Pb3SSe2 in Immm, (001) surface plane, 6.4 Å film by revTPSS (remark: doubtful: it includes the strain energy of another functional's geometry) -> specific surface energy 0.5 J/m2
SnSi3 in R3m, (11-20) surface, 8.1 Å film, hydrogen-capped by rVV10 -> ionization energy 4.8 eV
ordered Hf0.5Zr0.5NbN2 in Pmm2 by DFT-PBE (remark: doubtful: it includes the strain energy of another functional's geometry) -> mixing energy relative to ZrNbN2 and HfNbN2 in the P3m1 structure 0.537 meV/atom
zinc-blende GaP in F-43m, (110) surface plane, 5.8 Å film by PBE+D3(BJ) -> ionization energy 5.4 eV [experimental value: ionisation energy 5.98 eV (single crystal, (110) face, 1x1 surface)]
Ti4CN in Cmmm, neutral nitrogen vacancy (VN), 24-atom cell, from the pure elements by PET-OMAD-S (machine-learned potential) -> E_form 5.0 eV
rock-salt HfN, (110) surface plane, 9.6 Å film by DFT-PBE -> E_vac − EF 3.6 eV [experimental value: HfN (Fm-3m): work function 3.7 eV]
TiMoCS in P-6m2 by DFT-r2SCAN -> density of states within about 0.4 eV of the Fermi energy 0.460 states/eV per atom
CsRbSnI6 in F-43m by revTPSS -> formation energy per atom -1.1 eV/atom
ordered Ge0.25Si0.75O2 in C2, neutral oxygen vacancy (VO) (site 4 of 4), 24-atom cell, from the pure elements by SevenNet-l3i5 (machine-learned potential) -> E_form 5.1 eV
SnPtSe4 in C2/m, two-dimensional crystal, 2 layers by DFT-PBE -> ionization energy 5.3 eV
ZnSiN2 in R-3m by DFT-PBEsol -> average high-frequency dielectric constant 6.738, directionally averaged long-wavelength refractive index 2.596, extraordinary minus ordinary refractive index 0.160 [experimental value: ZnSiN2 (Pna21): refractive index 2.18 (film, at 676.4 nm, in the basal plane, TM guided mode, assumed to be n_y)]
Bi2Sb2Te5Se, sheet by PBE+D3(BJ) (remark: doubtful) -> electron affinity (EA) 4.2 eV
TaMoS4 in P-6m2, substitutional arsenic on the sulfur site (AsS) (next to 3 Mo), 1 in 36 by PBE+D3(BJ) -> unit cell dimension a 3.234 Å, cell length c 11.97 Å, doped-site bond distance d_avg, averaged over the 3 nearest neighbours 2.551 Å, per-atom volume change ΔV/V0 -0.015 %
MoSeTe in P21/m, two-dimensional crystal, 1 layer by r2SCAN+D3(BJ) -> E_vac − EF 4.8 eV
GeSiN2O in P21 by DFT-PBE -> formation energy per atom -1.0 eV/atom
monoclinic Y2O3, neutral yttrium vacancy (VY) (site 2 of 3), 30-atom cell by DFT-PBE -> net spin magnetic moment per cell 3 μ_B, maximum spin magnetic moment on a single atom 0.615 μ_B